DFT results

Crystal, Symmetry, System, Functional, Remark, Result
gas-phase dissociation SiMe2(NHMe) → SiMe2 + NHMe, -, -, r2SCAN-D4//ωB97X-D3(BJ), not checked against measurements, bond dissociation energy at 0 K 3.26 eV
cubic Mo, "Im-3m, no. 229", "free-standing [110] nanowire (d = 1.04 nm), 24 atoms per unit cell", PBEsol on rescaled r2SCAN geometries, -, density of states at the Fermi level 0.843 states/(eV atom)
reaction AlH3(N(CH3)3)* → AlH2(N(CH3)3)* + H* on Al/Ni-terminated NiAl(110) precovered with 1.8 (Cp) per nm², -, periodic surface cell of 1.64 square nanometres, optB88-vdW//rev-vdW-DF2, the same calculation in rev-vdW-DF2 missed its lab check on clean surfaces' barriers, "activation energy from the adsorbed reactant 0.20 eV; transition-state level on the energy profile, with the gas-phase reactant as zero -1.59 eV"
monolayer SnS in the SnS-type structure, -, "+4% equibiaxial strain, uniform 180° polarization switching, no cell relaxation", HSE06 on r2SCAN+rVV10 geometries, not checked against measurements; not at this method's own saddle, switching barrier Eb 143.59 meV per 4-atom cell
polar orthorhombic ZrO2, -, Pt interstitial, DFT-r2SCAN, the spin is unsure; a lower state may be missing; this charge state isn't settled, "m_loc(Pt), q = +5, PAW-sphere projection 0.02 μ_B"
bare Cu(111), -, "reaction Ru(EtCp)2 → C14H17Ru* + H* (by C-H scission; Ru(EtCp)2 = bis(ethylcyclopentadienyl)ruthenium) at a full inhibitor layer of trichloro(propyl)silane (bound by Si(nPr)Cl3 → SiC3H7Cl2* + Cl*; 2.0 per nm²), less one molecule per cell,, 1.48 nm² cell", optB88-vdW//r2SCAN+rVV10, "not checked against measurements; an unconfirmed saddle; the inhibitors move aside, over an unknown barrier", "ETS relative to the separated reactants -0.01 eV; barrier height measured from the adsorbed state 1.38 eV; shift of the transition-state energy by the inhibitor, inhibited less uninhibited surface, each at its best site -0.18 eV"
F-decorated O vacancy near the interface of amorphous Al2O3 on amorphous InGaZnO4, -, "in the amorphous Al2O3, 1.2 Å away from interface 1", DFT-r2SCAN, one site in one model; includes a wider rearrangement of the stack; a lower structure may be missing; not checked against measurements, "Eb (positive if bound) vs. interstitial F 4.2 Å into amorphous Al2O3, EF at the valence band maximum of amorphous InGaZnO4 0.66 eV; binding energy versus interstitial F 4.2 Å into amorphous Al2O3, positive if bound, EF at the center of the a-InGaZnO4 band gap 0.66 eV; E_bind (> 0 if bound) relative to interstitial F 4.2 Å into amorphous Al2O3, EF at CBM (a-InGaZnO4) 0.66 eV"
amorphous phase of In-Ga-Zn-O with 4:2:3 cation stoichiometry, -, "O atom (bonded to 2 In and 1 Zn; to 2 In and 2 Zn without the defect; 2.71 Å from the defect) at an O vacancy holding one H (charge +1; as H on metal; the missing O was bonded to 2 In and 2 Zn; nearest metals In at 2.0 Å, Zn at 2.2 Å, In at 2.3 Å, Zn at 2.6 Å and In at 3.4 Å)", HSE06 on r2SCAN geometries, such values missed their lab check; a learned potential made the glass, ¹⁷O NMR quadrupolar coupling parameter C_Q 4.34 MHz
gaseous (ethyldimethylamine)trihydridoaluminium (AlH3(NEtMe2)), -, "C atom (bonded to 2 H, N and C), free gas-phase molecule", r2SCAN on r2SCAN+rVV10 geometries, -, "Q_Bader of C (ground state) 0.33 e; C Bader charge (core-hole state, incl. hole charge) -0.79 e"
single gas-phase pair of neutral H and Se atoms, -, "most stable electronic state found, E = 0 for the dissociated atoms", scalar-relativistic MP2, not checked against measurements, potential energy of interaction with the atoms 1.2 Å apart -2.070 eV
full-Heusler Ni2ZrSn, -, r2SCAN-relaxed structure, r2SCAN + Boltzmann transport with a constant mean free path, not checked against measurements, "orbital contribution to the transverse MR ratio (3-axis avg., B·λ = 100 T·nm) 0.61 %; orbital contribution to the transverse MR ratio (3-axis avg., B·λ = 1000 T·nm) 38 %; longitudinal orbital magnetoresistance Δρ/ρ at Bℓ = 100 T nm, averaged over three axes 0.15 %; longitudinal orbital magnetoresistance Δρ/ρ at Bℓ = 1000 T nm, averaged over three axes 2.7 %"
(10-11) twin interface in MoP (WC type), -, -, RPBE, not checked against measurements, γGB 0.838 J m⁻²
"Ge(100)-(2×1), with one F on each dimer atom", -, "etch step F2(g) → F (on a further Ge and a further Ge) + F (on the site's neighbour Ge), with the surface's Ge-Ge parted (the first reaction of F2 near the Ge-Ge dimer bond of (*Ge)2(*GeF)GeF), 1.28 nm² cell", r2SCAN+rVV10, this method missed its lab check on barriers; another bond may react more easily; no saddle was found; the barrier from the intact adsorbed state is unknown, energy barrier measured from the path's initial state 0.00 eV
alpha-quartz GeO2, "P3_121, no. 152", Ge-site Sn, DFT-HSE06, -, "nearest-neighbour distance dNN of Sn (neighbour: O), charge +1 1.89 Å; tin displacement from the lattice site in the +1 charge state 0.37 Å; nearest-neighbour distance dNN of Sn (neighbour: O), charge 0 1.92 Å; tin displacement from the lattice site in the 0 charge state 0.06 Å"
tetragonal Al2 Cu1, "I4/mcm, no. 140", "copper atoms randomly occupying aluminum lattice sites, 2.9 defects per 100 lattice sites, i.e. 4% of the Al sublattice", LDA on PBEsol geometries, -, density of states at the Fermi level 0.36 states/(eV atom)
gaseous AlMe3(SMe2), -, name: (dimethyl sulfide)trimethylaluminium, PBE0-D3(BJ)//ωB97X-D3(BJ), not checked against measurements, ionisation energy (vertical) 8.68 eV; adiabatic ionisation potential (AIP) 7.79 eV; EA_ad (anion is a loosely bound fragment complex) 0.26 eV; VDE of the anionic complex of weakly interacting fragments 3.39 eV
bare Ru(0001) surface, -, "surface Ru atom (bonded to 9 Ru, and to Mo of the adsorbate; level with the adsorbate-free surface's top heavy atom) beside the adsorbed product of the step MoO2Cl2 → MoO2Cl* + Cl*, 0.99 nm⁻² coverage", r2SCAN+rVV10, the product may have lower forms, lower end of the Ru–Ru bond-length range 2.60 Å; d_max(Ru–Ru) 2.82 Å; ruthenium–molybdenum bond distance to the adsorbate 2.48 Å
cluster of 5 Rh atoms on the clean β-Mo2N(001) surface, -, non-reacted adsorption configuration, RPBE, the same calculation in r2SCAN+rVV10 missed its lab check, energy of the heaped or upright form less the flat-lying form 0.83 eV
amorphous phase of In-Ga-Zn-O with 2:1:1 cation stoichiometry, -, "In atom (neighbours O at 2.06, 2.08, 2.11 and 2.32 Å; H at 1.85 Å; nearest metal Ga at 3.14 Å; 1.84 Å from the defect) at an O vacancy holding one H (charge -1; as H on metal; the missing O was bonded to 4 In; nearest metals In at 1.9 Å, In at 2.4 Å, In at 2.7 Å, In at 2.9 Å and In at 3.5 Å)", r2SCAN ΔSCF, "not checked against measurements; a learned potential made the glass; it may ionize in a larger cell; metals trap two of the electrons, and in HSE06 such forms are almost never as stable as charge +1; without the cell's charged background, about 0.2 eV higher per unit of positive charge", In 3d BE shift vs. mean In BE of the defect-free film 0.15 eV
the gas-phase ion-pair formation e⁻ + IrO2H → IrO2⁺ + H⁻ + e⁻, -, -, CCSD(T)//ωB97X-D3(BJ), not checked against measurements; some of this molecule's thresholds have a large triples correction, thermochemical onset at 0 K 13.15 eV
reaction ring-C6* → chain-C6* on Al/Sc-terminated Al3Sc(111), -, "chain-C6: a chain of bare carbon atoms, ring-C6: a ring of bare carbon atoms", harmonic transition-state theory on optB88-vdW//rev-vdW-DF2, the same calculation in rev-vdW-DF2 missed its lab check on barriers, "log10 of the forward rate coefficient in s⁻¹ at 200 °C -0.7; log10 of the forward rate coefficient in s⁻¹ at 300 °C 1.9; log10 of the forward rate coefficient in s⁻¹ at 400 °C 3.7; log10 kb(300 °C) in s⁻¹, backward reaction 6.6"
amorphous phase of In-Ga-Zn-O with 1:1:2 cation stoichiometry, -, "O atom (bonded to 2 Ga and 1 Zn; 3.73 Å from the defect) at interstitial H (charge +1; as a hydroxyl; nearest metals Zn at 2.6 Å, In at 2.6 Å, In at 2.8 Å, Zn at 2.8 Å and Ga at 3.0 Å)", DFT-r2SCAN, "not checked against measurements; a learned potential made the glass; without the cell's charged background, about 0.2 eV higher per unit of positive charge; with the core hole its sign may differ", "ΔEB(O 1s, initial state) with respect to the pristine-film O average -0.11 eV; ΔEB(O 1s, initial state) with respect to the same site in the defect-free cell 0.12 eV"
gas-phase reaction SiCl(CH3)3 + cyclo[OSiH2OSiH2OSiH2] → Si(CH3)3(OSiH2OSiH2OSiH2Cl), -, second reactant: a molecular model of a siloxane ring of three Si; surface modeled: silica, transition-state theory with Eckart tunneling on ωB97M-V//ωB97X-D3(BJ), "not checked against measurements; part of the path wasn't followed, so the barrier may be higher", decadic logarithm of the reaction rate constant in cm³ per molecule per second at 100 °C in the high-pressure limit -35.2; decadic logarithm of the reaction rate constant in cm³ per molecule per second at 200 °C in the high-pressure limit -31.0; decadic logarithm of the reaction rate constant in cm³ per molecule per second at 300 °C in the high-pressure limit -28.2; decadic logarithm of the reaction rate constant in cm³ per molecule per second at 400 °C in the high-pressure limit -26.2
amorphous Al2O3 with 7.2 OH/nm², -, "reaction [C5H7O2]* + Mo(CO)6 → [C5H7O2]Mo(CO)5* + CO at a full inhibitor layer of acetylacetone (enol) (bound by Hacac + OH* → C5H7O2* + H2O; 3.6 per nm²), less one molecule per cell,, 1.11 nm² periodic slab model", optB88-vdW//r2SCAN+rVV10, not checked against measurements; one patch of a glass that a learned potential made; the slab has a lower form, ETS relative to the separated reactants 0.62 eV; barrier height measured from the adsorbed state 1.27 eV; reaction energy from the separated reactants to the adsorbed products 0.13 eV; energy of the separated products relative to the separated reactants 0.29 eV
gas-phase dissociation Zr(OtBu)4⁺ → Zr(OtBu)3⁺ + OtBu, -, -, ωB97M-V//ωB97X-D3(BJ), not checked against measurements, 0 K dissociation energy 2.09 eV
the reaction IrO(CH2CHCHCH2)* → IrO* + CH2CHCHCH2* on Ir(211), -, -, r2SCAN+rVV10//rev-vdW-DF2, this method puts whole depositions too far uphill, ΔE_rxn (species adsorbed separately) -0.81 eV
amorphous phase of In-Ga-Zn-O with 1:3:2 cation stoichiometry, -, "O atom (bonded to 1 In, 1 Ga and 2 Zn; 3.97 Å from the defect) at an O vacancy (charge +2; the missing O was bonded to 1 In, 1 Ga and 1 Zn; nearest metals Zn at 2.4 Å, In at 2.9 Å, Ga at 3.2 Å, Ga at 3.3 Å and Ga at 3.4 Å)", DFT-r2SCAN, "not checked against measurements; a learned potential made the glass; without the cell's charged background, about 0.2 eV higher per unit of positive charge; with the core hole its sign may differ", "ΔEB(O 1s, initial state) with respect to the pristine-film O average -0.14 eV; ΔEB(O 1s, initial state) with respect to the same site in the defect-free cell 0.04 eV"
gaseous NbO2, -, name: niobium dioxide, ωB97M-V without VV10//ωB97X-D3(BJ), not checked against measurements, mean static electronic polarisability 13.2 Å^3
Zr, P63/mmc, dissolved Ni, optB86b-vdW on r2SCAN geometries, the same calculation in r2SCAN missed its lab check on differences between solutes, "equilibrium vacancy-mechanism diffusion activation energy Q, measured from its lowest-energy site 2.75 eV"
Pt2In3, P-3m1, r2SCAN structure, LAK + Boltzmann transport with a constant mean free path, the same calculation in r2SCAN missed its lab check, "initial slope dρ_H/dB of the ordinary Hall resistivity for B ∥ a at 295 K (negative if electron-like) 5.46 ×10⁻¹⁰ m³/C; low-field ordinary RH (295 K, H ∥ c) 5.62 ×10⁻¹⁰ m³/C; ordinary Hall coefficient R0 in the weak-field limit at 295 K, averaged over directions (negative for electron-like carriers) 5.51 ×10⁻¹⁰ m³/C"
[Al(C6H5O2)(H2O)4]²⁺(aq), -, "octahedral, singlet, ligand bound by 1 phenolic O and 1 phenolic OH, protonated at coordinated phenolic O; ligand, in any protonation state: catecholate", ωB97M-V/SMD//B3LYP-D4 with 12 explicit outer waters, -, Σq_IAO(outer H2O) 0.73 e
an antiparallel bilayer of MoS2 in AbA CbC stacking, -, "sites lettered from the bottom, anions in capitals", rev-vdW-DF2, not checked against measurements, Ev vs. top-surface vacuum level -5.746 eV; conduction-band minimum (CBM) measured from the upper-surface vacuum level -4.419 eV